First-principles data

crystal; symmetry; system; method; computed band gap [eV]
(110) VWGe₄ surface; P4/mmm; film 4.6 angstroms in thickness; PBEsol+DMFT; 0.00
ScZr₃O; Pm3̄m; -; DFT-HSE06; 0.00
Sb₄Te₃; R3̄m; -; rev-vdW-DF2; 0.00
(100) CsAg₃Se₂ surface; C2/m; film 22.8 angstroms in thickness; sX-LDA; 0.72
Nb₆Cu₇; R3̄m; -; DFT-r2SCAN; 0.00
ZrBrCl; R3m; -; N12-SX; 1.31
(112̄0) RbAlPH surface; P6₃mc; film 7.9 angstroms in thickness; DFT-HSE06; 2.53
Ba2BiSbO6; C2/m; -; HISS; 3.38
MgPb₂I₆; C2/m; ultrathin sheet, 3 layers thick; HSE06+D3; 3.22
CuNCO; P2₁/m; -; HSE06+D3(BJ); 3.15
(001) Pt₂Cu₁₃ surface; P1̄; film 10.9 angstroms in thickness; DFT-PBEsol; 0.00
VW; -; (001) film, about 9 Å thick ({110} on the underlying cubic axes), with Cr for the outermost V; DFT-PBEsol; 0.00